DFT results

ZrSe2/W0.5Mo0.5Te2 bilayer by r2SCAN+rVV10 with HSE06 band edges (remark: unreliable, as it has next to no gap; this method failed a lab check: barrier for holes) => barrier height for holes going from W0.5Mo0.5Te2 to ZrSe2 0.924 eV
I-4m2 KGa3(110) on R-3m SnSb2Te4(0001) by r2SCAN+rVV10 with HSE06 band edges => barrier height for holes going from KGa3 to SnSb2Te4 0.13 eV, barrier height for electrons going from SnSb2Te4 to KGa3 0.43 eV
CdTe(110) (F-43m) on top of CuInS2(110) (I-42d) by r2SCAN+rVV10 => work of separation (WoS) 0.40 J m-2, shortest interatomic distance across the interface 2.59 angstrom, interface dipole Δ -0.52 eV
ErS on top of GaN(000-1) by r²SCAN => specific interface energy γi 0.61 J m-2
YIr2(110) (Fd-3m) on top of PbSe(110) (Fm-3m) by r2SCAN+rVV10 (remark: this method failed a lab check: work of separation) => work of separation (WoS) 1.99 J m-2
Ga0.0625Al0.9375As–MgSe heterointerface, strained to GaAs0.6875Sb0.3125 (110) by HSE06+SOC (remark: this method failed a lab check: barrier for electrons) => barrier height for electrons going from Ga0.0625Al0.9375As to MgSe 0.037 eV
La2O2S(0001) (P-3m1)/PbS(111) (Fm-3m) heterojunction by r2SCAN+rVV10 with HSE06 band edges => barrier height for holes going from La2O2S to PbS -1.53 eV
Nb3Ga2 on Si(110) by r2SCAN with HSE06 band edges (remark: this method failed its lab check) => φBn 0.28 eV, φBp 0.84 eV
RuO2(100) (P4_2/mnm) contact on PbS(100) (Fm-3m) by r2SCAN+rVV10 with HSE06 band edges (remark: this method failed a lab check: a barrier's change between two metals on one substrate) => φBp -0.22 eV
MgRh on top of 4H-SiC(0001) by r²SCAN => specific interface energy γi 1.14 J m-2
NiP3 on top of GaN(0001) by r²SCAN => specific interface energy γi 1.91 J m-2
CaSb2O6(10-11) (P-31m)/TlErS2(0001) (R-3m) heterojunction by r2SCAN+rVV10 with HSE06 band edges (remark: 4f levels left out) => barrier height for holes going from CaSb2O6 to TlErS2 -4.59 eV, barrier height for electrons going from TlErS2 to CaSb2O6 -1.60 eV
AlSb(110) (F-43m)/NiF2(110) (P4_2/mnm) heterojunction by r2SCAN+rVV10 with HSE06 band edges => barrier height for holes going from AlSb to NiF2 3.78 eV, barrier height for electrons going from NiF2 to AlSb -0.65 eV
Ta2Se on top of O-terminated diamond(001) by r2SCAN with HSE06 band edges (remark: this method failed its lab check) => φBn 2.91 eV, φBp 2.39 eV
Nb2C(100) (Pnma) on top of BAsO4(100) (I-4) by r2SCAN+rVV10 => shortest interatomic distance across the interface 1.95 angstrom, interface dipole Δ -2.87 eV
Co2FeAl(111) (Fm-3m) contact on La2O3(0001) (P-3m1) by r2SCAN+rVV10 with HSE06 band edges (remark: this method failed a lab check: a barrier's change between two metals on one substrate) => φBn 1.34 eV, φBp 3.94 eV
In0.75Al0.25As0.4375P0.5625–MgS0.3125Se0.5625Te0.125 heterointerface, strained to InP (110) by HSE06+SOC => barrier height for holes going from In0.75Al0.25As0.4375P0.5625 to MgS0.3125Se0.5625Te0.125 1.165 eV, calculated Eg(In0.75Al0.25As0.4375P0.5625) 1.404 eV, calculated Eg(MgS0.3125Se0.5625Te0.125) 3.104 eV
GaAs–In0.0625Al0.875Ga0.0625As heterointerface, strained to GaAs (110) by HSE06+SOC => barrier height for electrons going from GaAs to In0.0625Al0.875Ga0.0625As 0.130 eV, barrier height for holes going from GaAs to In0.0625Al0.875Ga0.0625As 0.454 eV, calculated Eg(GaAs) 1.304 eV, calculated Eg(In0.0625Al0.875Ga0.0625As) 1.888 eV
BN(110) (F-43m)/In4Te3(010) (Pnnm) heterojunction by r2SCAN+rVV10 with HSE06 band edges => barrier height for holes going from BN to In4Te3 -3.36 eV, barrier height for electrons going from In4Te3 to BN 1.97 eV
CaF2(110) (Fm-3m)/BaMoO4(001) (I4_1/a) heterojunction by r2SCAN+rVV10 with HSE06 band edges => barrier height for holes going from CaF2 to BaMoO4 -1.74 eV, barrier height for electrons going from BaMoO4 to CaF2 2.22 eV
a-Ta0.6Ge0.4O2.3/4H-SiC stack by r2SCAN with hybrid band edges (remark: a learned potential made the glass) => hole tunneling barrier 2.49 eV
Nb4AlC3(0001) (P6_3/mmc) on top of NbN(100) (Fm-3m) by r2SCAN+rVV10 => work of separation (WoS) 3.03 J m-2, shortest interatomic distance across the interface 2.16 angstrom, interfacial contact potential 1.36 eV
Cu(100) (Fm-3m) on top of CuMnAs(001) (P4/nmm) by r2SCAN+rVV10 => work of separation (WoS) 3.33 J m-2, shortest interatomic distance across the interface 2.36 angstrom, interfacial contact potential -0.11 eV
PbSe(100) (Fm-3m) on top of Ca4As2O(001) (I4/mmm) by r2SCAN+rVV10 => work of separation (WoS) 1.12 J m-2, shortest interatomic distance across the interface 2.79 angstrom, interface dipole Δ 1.45 eV
a-Al2O3 with a WZn overlayer by r²SCAN (remark: a learned potential made the glass; this method failed a lab check: effective work function on HfO₂) => effective gate work function φm,eff 4.038 eV
Zn0.625Mg0.375O–Zn0.8125Mg0.1875O heterointerface, strained to ZnO (0001) by HSE06+SOC (remark: this method failed a lab check: barrier for holes) => barrier height for holes going from Zn0.625Mg0.375O to Zn0.8125Mg0.1875O -0.192 eV
a-Si0.6Ca0.4O1.6/GaP stack by r²SCAN (remark: a learned potential made the glass; this method failed its lab check) => gate insulator density ρ_ins 2.568 g/cc, ε_inf (insulator) 2.460
Hf2Pd on GaN(000-1) by r2SCAN with HSE06 band edges (remark: this method failed its lab check) => φBn 0.62 eV, φBp 2.53 eV
Zn(0001)/Li2O(111) interface by r2SCAN+rVV10 => interface spacing 2.48 angstrom
Pd(111)/PbF2(110) interface by r2SCAN+rVV10 (remark: this method failed a lab check: a work of adhesion's change between two substrates) => interfacial cleavage energy 0.78 J m-2, W_adh (upper limit 2 × metal surface energy) 0.78 J m-2, θc 126 °
W0.75Mo0.25Te2/WSe2 bilayer by HSE06 with r2SCAN's spin-orbit shift => calculated Eg(WSe2) 1.720 eV, calculated Eg(Mo0.25W0.75Te2) 1.223 eV
Y2C(0001) (R-3m) on top of SrCN2(01-12) (R-3m) by r2SCAN+rVV10 => shortest interatomic distance across the interface 2.30 angstrom, interface dipole Δ 2.41 eV